Calculated properties

TiN/o-Hf0.5Zr0.5O2/TiN stack in short circuit ((001)-oriented Pca2_1 film, Ti-terminated (111) electrodes), 8 cation planes thick, ordered alloy, rock-salt TiN strained to fit the film, abrupt single-domain model, polarization counted from cubic fluorite, with W in place of the metal of the electrode's first plane at its top interface, polarized away from the top interface, at the interface that the polarization points toward / r2SCAN+rVV10 (remark: not checked against measurements; the film became distorted at an interface; the film reconstructed here) / interface distance d from the film's terminal cations to the electrode's first atomic layer 2.64 angstrom / first-layer buckling of the electrode 0.22 angstrom / net Bader charge on the half of the electrode adjacent to the interface 5.54 e/nm² / average net charge on the film's outermost oxygen atoms from Bader analysis -1.41 e / z(outermost O) − z(outermost cations) in the film (z pointing outward) 1.56 angstrom
α-cristobalite SiO2(101) with 4.9 single silanols per nm², reaction O-SiH(NMe2)(OH)* + H2O → O-SiH(OH)2* + HNMe2 (co-reactant's ligand exchange; following O-H* + SiH(NMe2)3 → O-SiH(NMe2)2* + HNMe2 and then O-SiH(NMe2)2* + H2O → O-SiH(NMe2)(OH)* + HNMe2; the grafted Si is bonded to one O of the surface), 1.63 nm² cell / transition-state theory on HSE06-D3(BJ)//r2SCAN+rVV10 with a ωB97M-V cluster correction (remark: r2SCAN+rVV10 missed its lab check on barriers; a higher saddle may lie on the way) / log10 of the pseudo-first-order rate constant (s⁻¹) for reaction of a free site with the gas at 1 Torr and 100 °C 0.0 / log10 of the pseudo-first-order rate constant (s⁻¹) for reaction of a free site with the gas at 1 Torr and 200 °C 0.3 / log10 of the pseudo-first-order rate constant (s⁻¹) for reaction of a free site with the gas at 1 Torr and 300 °C 0.5 / log10 of the pseudo-first-order rate constant (s⁻¹) for reaction of a free site with the gas at 1 Torr and 400 °C 0.7 / log10 surface reaction rate constant (s⁻¹, from the adsorbed state, 100 °C) 0.3 / log10 surface reaction rate constant (s⁻¹, from the adsorbed state, 200 °C) 2.8
a free-standing (111) film of 6 cation layers cut from polar orthorhombic (Pca21) HfO2, polar axis c, with 1 × (OH⁻ added on the positive face and H⁺ added on the negative face), doped with 1 La for Hf and 1 interstitial H per 45 Å² cell, dopants in the outermost cation layer at the polarization's negative face / r2SCAN+rVV10 (remark: this method missed its lab check) / energy change on moving La from the middle of the film to the given site (negative if favorable) -2.459 eV per La
a-SiO2-coated a-InGaZnO4, Zn atom (bonded to 1 N at 1.91 Å and 3 O at 1.92 to 2.08 Å; bonded to the added N; 0.5 Å into the amorphous InGaZnO4 from the interface) at an O vacancy with added N (charge +1; 0.3 Å into the amorphous InGaZnO4 from the interface) in a stack / PBEsol ΔSCF on HSE06 geometries (remark: atoms' shifts narrowly missed their lab check; one small model of the interface; includes a wider rearrangement of the stack) / Zn 2p binding energy shift with respect to the same atom without the defect 0.39 eV / initial-state contribution to the Zn 2p core-level shift relative to the same atom without the defect 0.60 eV / final-state component of the Zn 2p CLS vs. the same atom in the defect-free cell -0.21 eV
Al(CH3)F2 adsorbed on Al/Ru-terminated RuAl(110) / detailed balance with unit sticking on rev-vdW-DF2 (remark: this method missed its lab check on binding energies) / log10(kd/s⁻¹) for desorption at 200 °C 0.2 / log10(kd/s⁻¹) for desorption at 300 °C 3.2 / log10(kd/s⁻¹) for desorption at 400 °C 5.2
m-hafnium oxide, complex of Mg replacing Hf and F replacing O, charge 0, spin 1/2, on the O site with 3 Hf at a mean 2.08 Å, about C1 symmetry, nucleus: Hf with 7 O at 2.03 to 2.22 Å, 2.17 Å from the atom with the most spin / HSE06 hybrid DFT (remark: this charge is never the stable one; the isotropic part lacks core polarization) / ¹⁷⁷Hf principal hyperfine coupling constant (smallest in magnitude) -17.9 MHz / ¹⁷⁷Hf A-tensor eigenvalue of intermediate magnitude -18.6 MHz / ¹⁷⁷Hf A-tensor eigenvalue of largest magnitude -20.7 MHz
indium gallium oxide (amorphous, 1 In per 1 Ga), Ga atom (bonded to 5 O and 1 H; to 4 O without the defect; 1.97 Å from the defect) at an O vacancy with one H 2.1 Å away (charge -1; as H on metal; the missing O was bonded to 3 Ga; the metals nearest to the vacant site are Ga at 1.7 Å, In at 1.7 Å, Ga at 2.7 Å, Ga at 3.3 Å and Ga at 3.4 Å) / HSE06 on r2SCAN geometries (remark: such values missed their lab check; a learned potential made the glass; metals trap two of the electrons, and in HSE06 such forms are almost never as stable as charge +1; includes a lasting rearrangement of the glass) / nuclear quadrupole coupling constant C_Q of ⁷¹Ga 7.6 MHz
amorphous In-Ga-Zn oxide (In:Ga:Zn = 1:3:6), Zn atom (bonded to 4 O; 2.66 Å from the defect) at an O vacancy holding two H (charge +2; as one H on metal and a hydroxyl; the missing O was bonded to 3 In and 1 Zn; nearest metals In at 2.2 Å, In at 2.4 Å, Zn at 2.5 Å, In at 3.1 Å and In at 3.2 Å) / LAK on r2SCAN geometries (remark: such values missed their lab check; a learned potential made the glass) / C_Q(⁶⁷Zn) -13.6 MHz
monoclinic zirconia, complex of Ge replacing Zr and Al replacing Zr, charge -1, atom: Al with 6 O at 1.88 to 2.23 Å, part of the defect / r2SCAN ΔSCF (remark: such values missed their lab check, which had only other elements) / Al 2p binding energy minus that of aluminum substituting for zirconium in charge state -1 -0.28 eV / initial-state contribution to the Al 2p core-level shift relative to substitutional Al on the Zr site in charge state -1 -0.31 eV / core-hole screening contribution to the Al 2p binding-energy shift with respect to substitutional Al_Zr with charge -1 0.03 eV
orthorhombic antimony selenide, H interstitial / r2SCAN+rVV10 with HSE06 band edges (remark: a lower state may be missing) / (1-/1+) transition level above the valence band 0.96 eV / (1-/1+) transition level below the conduction band 0.46 eV
reaction Mo((CH3)3CN)2Cl2* → Mo(CH3C(CH2)(CH3)N)((CH3)3CN)Cl2* + H* on Mo(110) precovered with 2.3 (CH3)3CN per nm², 1.75 nm² surface supercell / rev-vdW-DF2 / C-H separation at the saddle point for the dissociating bond 1.56 angstrom / imaginary frequency of the transition state (magnitude, rigid slab) 924 cm^-1 / net Bader charge of the adsorbate at the transition state -2.16 e / ZPE correction to Ea,fwd -0.19 eV
Al on Ga's site with added H near the interface of amorphous Al2O3 on β-Ga2O3(-201), depth 2.3 Å in β-Ga2O3 (from interface 1) / HISS (remark: one site in one model; shallow levels aren't counted; its depth differs with its charge) / stable charge across the gap of β-Ga2O3 1 e
clean AlN(0001)-2×2 with Al adatoms, neutral As atom on N's site, 1.00 nm² cell / r2SCAN+rVV10 / mean length of the As atom's bonds to the host (in the sixth atomic layer) 2.38 Å
InGaZnO4 quenched into the amorphous state at 270 K ps⁻¹, O atom (neighbours Zn at 1.93 Å (which has 4 O), In at 2.06 Å (5 O), In at 2.13 Å (6 O)), no defects, quench #6, broadening = 1 eV, energy calibrated to expt. ZnO peak / LAK with a full core hole on r2SCAN geometries (remark: such values missed their lab check; a learned potential made the glass) / O K-edge absorption onset at a cross section of 0.25 Mb 531.04 eV / O K-edge XAS centroid (528–548 eV) 538.46 eV / energy position of peak 1 of 2 in the O K-edge X-ray absorption near-edge structure 533.5 eV / energy of the 2nd of 2 maxima in the oxygen K-edge X-ray absorption spectrum 538.2 eV
monolayer MoS2 with one in 16 top-layer S atoms missing, etch step SF4(g) → F (on 3 Mo) + SF3 (near the surface, with no covalent bond to it) (SF4 breaking its S-F bond), 1.40 nm² supercell / transition-state theory on r2SCAN+rVV10 (remark: not checked against measurements; the path was followed in a higher electronic state) / log₁₀[r(1 Torr, 25 °C)/s⁻¹] for reaction from the gas phase (r per free site) -3.8 / log₁₀[r(1 Torr, 250 °C)/s⁻¹] for reaction from the gas phase (r per free site) -1.3 / log₁₀[r(1 Torr, 600 °C)/s⁻¹] for reaction from the gas phase (r per free site) 0.2 / log10 of the elementary-step rate constant in s⁻¹ from the adsorbed state at T = 25 °C 2.3 / log10 of the elementary-step rate constant in s⁻¹ from the adsorbed state at T = 250 °C 6.7 / log10 of the elementary-step rate constant in s⁻¹ from the adsorbed state at T = 600 °C 9.0
HZO (HfZrO4) (Pc), complex of N replacing O and La replacing Zr, polar orthorhombic phase, Hf and Zr in alternate (001) planes, charge +1, spin 1/2, on the O site with 2 Hf and 2 Zr at a mean 2.19 Å, about C1 symmetry, nucleus: O with 2 Zr at 2.12 to 2.27 Å and 2 Hf at 2.13 to 2.36 Å, 2.67 Å from the atom with the most spin / PBEsol on HSE06 geometries / isotropic ¹⁷O hyperfine constant A_iso -2.51 MHz / ¹⁷O anisotropic HFCC A_aniso (A∥ = A_iso + 2A_aniso) -2.79 MHz / ¹⁷O NQCC -1.13 MHz / local spin population from Voronoi analysis 0.017 electrons
α-alumina (R-3c), In replacing Al, total spin moment of 0 μB in the 0 charge state and 1 μB in the -1 charge state / HSE06 hybrid DFT (remark: one charge is never the lowest (negative U); such energies were too low in their lab check) / E_opt (vertical), electron photoionization to the conduction band from charge -1 2.27 eV / vertical emission energy for recombination of a valence band hole with the defect in charge state -1 5.85 eV
amorphous indium gallium zinc oxide with an atomic ratio of In:Ga:Zn = 1:1:4, Zn atom (bonded to 4 O at 1.93 to 1.98 Å), quenched structure 6, no defects / r2SCAN with semicore states (remark: such values missed their lab check; a learned potential made the glass) / C_Q(⁶⁷Zn) 12.2 MHz
rhombohedral lanthanum aluminate (R-3c), vanadium interstitial, ground-state configuration along the migration path / HSE06 hybrid DFT (remark: rough, as the host's stress is far from linear; a rival form or path lies close; the supercell may bias an open shell's anisotropy; not checked against measurements) / lowest eigenvalue of the elastic dipole tensor in charge state +2, with the Fermi level at the VBM (positive for lattice expansion) 16.8 eV / intermediate principal value of the force dipole tensor (elastic dipole, positive for dilation of the crystal) in the +2 charge state, EF at the valence band top 20.7 eV / largest eigenvalue of the defect force-dipole tensor at charge +2, with the Fermi level at the valence band edge (positive when the defect expands the lattice) 36.1 eV
surface step CH2C(CH)N* → CH2CN* + CH* on aluminum/copper-terminated η2-CuAl(001), cell axes b < c < a / harmonic transition-state theory on rev-vdW-DF2 (remark: this method missed its lab check on barriers) / log10(k_rev/s⁻¹) at 300 °C, per site at unit coverages -0.2
ZnSe (F-43m) with Ga on 3.12% of the Zn sites (6.9×10²⁰ cm⁻³), periodic array of neutral dopants, at the undoped r2SCAN lattice, no spin-orbit coupling / r2SCAN meta-GGA (remark: not checked against measurements; its carriers are neither clearly free nor bound) / mean energy of the majority-spin Ga s level in the conduction band (above the valence band edge) 2.15 eV / bottom of the majority-spin Ga s level in the conduction band (above the valence band edge) 1.99 eV / top of the majority-spin Ga s level in the conduction band (above the valence band edge) 2.22 eV / filling of the majority-spin Ga s level in the conduction band 88 % / share on Ga of the majority-spin Ga s level in the conduction band 34 %
Ru(CH3C(CH)C(CH2)CH3) adsorbed on Ru/Si-terminated CsCl-type RuSi(110) precovered with 14.4 Si per nm², 0.97 nm² surface supercell / rev-vdW-DF2 (remark: the surface itself rearranges; an adsorbed state may be short-lived) / total net Bader charge summed over the adsorbate atoms -1.31 e / work function change upon adsorption, ΔΦ -0.52 eV / highest harmonic vibrational frequency of the adsorbate 3089 cm^-1
indium phosphide (InP) (F-43m), ordered alloy with Te substituting for 1 of 8 P atoms, cell formula In8P7Te, SG F-43m, charge 0, tensile axis [111], other σij = 0 / r2SCAN meta-GGA / ΔV/V0 at 1% tensile strain 0.4 % / ΔV/V0 at 2.5% tensile strain 1.0 % / ΔV/V0 at 5% tensile strain 2.2 % / ΔV/V0 at 7.5% tensile strain 3.5 % / ΔV/V0 at 10% tensile strain 5.1 % / ΔV/V0 at 12.5% tensile strain 6.7 %
rhombohedral barium titanate (R3m), Ru interstitial / DD-RSH-CAM (remark: a lower state may be missing; a further charge may be stable; this method missed its lab check) / lowest stable defect charge state 0.00 e
GaN(0001) with three Cl for every four top Ga atoms, recoil ejection of Ga from the surface, surface-normal outward recoil, Er = 7.093 eV, Ga with 3 Ga-N / 2 Ga-Cl bonds to the surface, 2.12 Å below the topmost atom, lateral cell 1.05 nm², 0 K, one trajectory / r2SCAN molecular dynamics (remark: may be off, as the trajectory didn't conserve energy well) / potential energy change at 13.47 fs 1.14 eV / potential energy change at 25.66 fs 2.92 eV / potential energy change at 48.11 fs 3.90 eV / potential energy change at 81.8 fs 5.34 eV / potential energy change at 123.9 fs 5.57 eV / potential energy change at 180.04 fs 5.47 eV
reaction W(C6H6)2(g) + 12/17 (CH3)3CNH2(g) → W(s) + 42/17 chd(g) + 6/17 N2(g), chd: 1,3-cyclohexadiene / rev-vdW-DF2 (remark: this method missed its lab check, putting depositions too far uphill) / electronic energy change of the reaction, ΔE -0.27 eV / free energy of reaction, ΔGr, at 200 °C and a partial pressure of 1 bar for each gas -1.24 eV / free energy of reaction, ΔGr, at 300 °C and a partial pressure of 1 bar for each gas -1.43 eV / free energy of reaction, ΔGr, at 400 °C and a partial pressure of 1 bar for each gas -1.62 eV
zinc oxide (ZnO), Ru replacing Zn, charge 0, spin 2, about Cs symmetry, nucleus: Ru with 4 O at 2.08 to 2.21 Å, part of the defect and with the most spin / HSE06 hybrid DFT (remark: transition-metal guests' couplings missed their lab check; the orbital term is left out, and may be large) / principal ¹⁰¹Ru hyperfine coupling constant of smallest magnitude 57.9 MHz / A(¹⁰¹Ru) principal component of intermediate magnitude 81.2 MHz / principal ¹⁰¹Ru hyperfine coupling constant (largest in magnitude) 91.5 MHz / core-polarisation contribution to A_iso(Ru-101) 19.9 MHz
clean Al(111), ordered monolayer of the amine C4H11N (R-NH2 → RNH2*, R = butyl), coverage 4.84 molecules nm⁻², 1 per surface cell / optB88-vdW on rev-vdW-DF2 geometries (remark: this kind of calculation missed its lab check; such changes were mostly too negative; noisy by about 0.05 eV; a thicker slab binds a little more weakly; its size may be too small, as electrons can leak through the layer) / work function shift ΔΦ on coating -2.66 eV
A-type lanthanum oxide, Si replacing La, charge +1, nearly C3v symmetry, local vibrational mode: the highest of 3, 2-fold degenerate / HSE06 at r2SCAN's lattice (remark: its lab check passed, but had no case like this) / vibrational frequency in the harmonic approximation 879 cm^-1
rhodium (Rh) (Fm-3m), (111) cleavage through a layer of substitutional Y on Rh sites, 4.0 Y atoms/nm² (1 per 4 primitive surface cells), charge-neutral supercell, cleaved between atomic layers 2.19 Å apart / RPBE on rescaled r2SCAN geometries (remark: not checked against measurements; may be of another magnetic state) / relaxed cleavage energy (sum over both faces) 2.94 J m-2
rutile tin dioxide, complex of Zn replacing Sn and N replacing O, charge +2, C1 symmetry, local vibrational mode: the 2nd highest of 2 found about its light atoms, an asymmetric O-N-O stretch / r2SCAN meta-GGA (remark: its lab check passed, but had no case like this) / vibrational frequency in the harmonic approximation 827 cm^-1 / localised-mode wavenumber in the harmonic approximation for ¹⁵N rather than ¹⁴N on the defect's N site 814 cm^-1
amorphous indium gallium zinc oxide with an atomic ratio of In:Ga:Zn = 1:4:1, O atom (bonded to 3 Ga at 1.82 to 1.93 Å), quenched structure 8, no defects / LAK on r2SCAN geometries (remark: such values missed their lab check; a learned potential made the glass) / ¹⁷O quadrupolar coupling constant C_Q 4.53 MHz